DFT results

| formula | space group | theory | remark | E<sub>mix</sub> (ref. Ba<sub>2</sub>ZrS<sub>2</sub>Te<sub>2</sub> and Sr<sub>2</sub>ZrS<sub>2</sub>Te<sub>2</sub>, both I4/mmm) [meV/atom] |
|---|---|---|---|---|
| BaSr3Zr2S4Te4 | Amm2 | N12 | doubtful: the cell and its end members may not have kept one structure | 2.681 |